Simulation summary

r2SCAN+rVV10 gives nickel at an interstitial site in GeAsSe (space group Pnna) (remark: this charge state isn't settled) a Bader charge of the Ni atom (defect charge +2) of 0.67 e.
LDA predicts that scandium-doped TiO2 anatase (2 Sc in place of titanium and 1 vacant oxygen site in 16 formula units) (zero-stress geometry in Pm, lowest-energy atomic arrangement found, directions of the perfect anatase cell, taking a ≤ b) (remark: not checked against measurements) has a lattice constant a of 3.752 Å, a lattice constant b of 3.760 Å, a lattice constant c of 9.634 Å, a volume per formula unit of 33.98 Å³ and a largest deviation of a cell angle from 90° of 0.2 degrees.
r2SCAN+rVV10 predicts that CF2 adsorbed on Ge(100)-(2×1) with one OH and one H per dimer, all OH on the same side of the row (associative (non-dissociative) adsorption at 0.78 nm⁻²) (remark: at best metastable, as a reacted form is lower in r2SCAN+rVV10) has a shortest nonbonded distance from adsorbate C to surface H of 1.99 Å and a largest change in C-F bond length on adsorption of -0.007 Å.
r2SCAN on HSE06 geometries gives Al on Si's site next to interstitial H in α-quartz SiO2 (space group P3221) (charge -1, spin 1/2, about C1 symmetry, nucleus: O with 1 Si at 1.57 Å and 1 Al at 1.73 Å, 2.42 Å from the atom with the most spin) (remark: this charge is never the stable one) a quadrupole coupling eQVzz/h of ¹⁷O of -3.45 MHz and a net spin on the atom (in its Voronoi cell) of 0.032 electrons.
r2SCAN-D4/SMD//B3LYP-D4 gives Si-O bond breaking by HCl(aq) in SiO2 modeled as a SiF3-OSi(OH)3 cluster (associative mechanism, 3 additional explicit waters, preformed etchant complex at 1 mol/L) (remark: this method missed its lab check) a Gibbs energy of the reactant complex relative to the separated reactants (25 °C) of 11.7 kJ/mol, a Gibbs energy of the first transition state relative to the separated reactants (Si-Cl forms and Si-O forms, 25 °C) of 74.9 kJ/mol, a Gibbs energy of the first intermediate relative to the separated reactants (adduct, 25 °C) of 53.1 kJ/mol, a Gibbs energy of the second intermediate relative to the separated reactants (adduct, 25 °C) of 51.6 kJ/mol, a Gibbs energy of the third transition state relative to the separated reactants (Si-O breaks, 25 °C) of 73.3 kJ/mol and a Gibbs energy of the product complex relative to the separated reactants (25 °C) of 60.7 kJ/mol.
r2SCAN predicts that an In atom (bonded to 5 O; 2.62 Å from the defect) at an O vacancy holding two H (charge 0; as two H on metals; the missing O was bonded to 3 In and 1 Zn; nearest metals In at 1.8 Å, Zn at 2.0 Å, In at 2.2 Å, In at 2.6 Å and Ga at 3.5 Å) in non-crystalline InGaZnO4 (remark: such values missed their lab check, which had only other elements; a learned potential made the glass; includes a lasting rearrangement of the glass) has a quadrupole coupling C_Q of ¹¹⁵In of -233 MHz and a field-gradient asymmetry η of 0.84.
HSE06 predicts that an N dangling bond (backed by two Al and one Ga) near the interface of SiO2 on the polar faces of Al0.25Ga0.75N (0.8 Å into the Al0.25Ga0.75N from interface 2, the N face, (000-1), of Al0.25Ga0.75N against SiO2, total charge 0, reaction: N• + H2 → N-H + H) (remark: one path at one site in one model; not checked against measurements) has an energy of the initial state relative to the neutral dangling bond alone and H2 in the gas of 0.68 eV, an energy of the transition state relative to the neutral dangling bond alone and H2 in the gas of 0.75 eV, an energy of the final state relative to the neutral dangling bond alone and H2 in the gas of 0.10 eV and a reaction energy from separated reactants to separated products of -0.29 eV.
RPBE//r2SCAN+rVV10 predicts that the reaction Hf* + 4 F* + 3 Hacac(g) → Hf vacancy + HfF(acac)3(g) + 3 HF(g) at a top Hf atom (originally bonded to already come out onto the surface, 6.3 Å from its site, and has 6 F) on fluorinated m-HfO2(-111) with 18.3 F/nm² (after surface restructuring, in a cell of 1.31 nm²) (remark: r2SCAN+rVV10 missed its lab check on which materials etch; the surface has many rebuilt forms, and lower ones may exist; the surface is metastable, as it has a lower form) has an overall reaction energy per atom removed of 2.02 eV.
r2SCAN+rVV10 on rescaled PBEsol geometries predicts that the (5 5 -2) surface of Ta (space group Im-3m) (unreconstructed, vicinal to (110)) (remark: not checked against measurements; run without spin, though a magnetic state lies lower) has a surface energy of 3.1 J/m2.
PBEsol on HSE06 geometries gives a vacancy on the oxygen sublattice paired with a substitutional magnesium impurity at the indium site in bixbyite In2O3 (charge +2, spin 1/2, on the In site with 6 O at a mean 2.19 Å, about C1 symmetry, nucleus: In with 6 O at 2.17 to 2.19 Å, 3.68 Å from the atom with the most spin) a quadrupole coupling eQVzz/h of ¹¹⁵In of 145 MHz and a net spin on the atom (in its Voronoi cell) of -0.003 electrons.
PBEsol predicts that a 4-atom Rh cluster on bare θ-TaN(0001), ending in Ta (unreacted with the surface) (remark: the same calculation in r2SCAN+rVV10 missed its lab check; a larger cell may hold a lower, longer shape) has an energy of the heaped or upright form less the flat-lying form of 3.73 eV.
optB88-vdW//r2SCAN+rVV10 gives the reaction hexyne → C6H9* + H* (by C-H scission; hexyne = 3-hexyne) on bare C54-TiSi2(001) (1.57 nm² cell) (remark: not checked against measurements; the slab has a lower form) a reaction energy (from the separated reactants to the adsorbed products) of -2.45 eV.
r2SCAN+rVV10 on rescaled r2SCAN geometries gives C trapped at a vacancy of Os in OsAl (space group Pm-3m) (C next to 2 Al and 3 Os, including the vacancy's formation, C taken from diamond, removed Os referred to the pure element) (remark: not checked against measurements) a solution energy (without zero-point energy) of 2.96 eV.
LDA predicts that polar Pca2₁ Hf0.5Zr0.5O2 containing Sr on 3.12% of cation sites together with compensating O-site vacancies on 1.56% of O sites ((111) film, biaxial strain ε = -1%, one quasi-random cation arrangement in a Zr16Hf15SrO63 cell) (remark: not checked against measurements) has a mean static permittivity (at fixed strain) of 22.5, a static permittivity normal to the film (at fixed strain) of 23.3, a mean optical permittivity of 5.28, a static permittivity along the long axis a (at fixed strain) of 19.7, a static permittivity along b (at fixed strain) of 23.8 and a static permittivity along the polar axis c (at fixed strain) of 24.0.
rev-vdW-DF2 predicts that an ordered monolayer of the phosphonic acid C10H6F17O3P (R-PO(OH)2 → RPO3H* + H*, R = 1H,1H,2H,2H-perfluorodecyl, H* on a surface anion) on bare Cu2O(111) (2.15 molecules per nm², 2 per cell) (remark: a non-stoichiometric surface may be more stable; a proton has passed between the heads, so the equation gives their average form; includes a rearrangement of the surface) has a number of gauche bonds in the tails of 0 per cell, a mean number of bonds to the surface of 2 per molecule and a mean bond length from the molecule's O to the surface's Cu of 1.95 Å.
r2SCAN+rVV10//rev-vdW-DF2 predicts that the CH3OH + F → CH3O + HF reaction with all species adsorbed on Mo(110) (remark: not checked against measurements) has a reaction energy (each species adsorbed separately) of 0.18 eV.